Calculated properties

crystal	symmetry	case	theory	remark	B0 [GPa]
ScCoC2	Amm2	-	MACE-MPA-0 (machine-learned potential)	-	183
Mn2CoNi9	P4/mmm, no. 123	-	MACE-MPA-0 (machine-learned potential)	-	197
Ta4W5	P-3m1, no. 164	-	DFT-PBEsol	-	272
Cu3VS3Te	R3m	-	DFT-r2SCAN	-	44
TiCoPtAl	I-4m2	-	SevenNet-0 (machine-learned potential)	-	181
DyCuNiGe2	I-4m2, no. 119	-	MACE-MPA-0 (machine-learned potential)	-	112
Ru6HfGe4	P-6m2	-	DFT-r2SCAN	-	225
Sc8AsP3S4	R-3m, no. 166	-	DFT-PBEsol	-	103
Si5Ge3Sn2	Cm, no. 8	-	GFN1-xTB (tight binding)	-	78
Hf6P2As	P-62m	-	PET-OMat-S (machine-learned potential)	-	145
CsBe4As3	P4/mmm, no. 123	-	SevenNet-0 (machine-learned potential)	-	41
UMn2Sn2	I4/mmm	-	DFT-PBEsol	not the ground state	95
Co5Ni2Si2Ge2	P3m1, no. 156	-	PET-OMat-S (machine-learned potential)	-	174
NbAg2	Immm, no. 71	using the NbPd2 cell parameters	DFT-PBEsol	-	241
C7H5Bi	Pc, no. 7	-	PET-OMAD-S+D3(BJ) (machine-learned potential)	-	16
RuCuAl2	Imm2, no. 44	-	MACE-MPA-0 (machine-learned potential)	-	133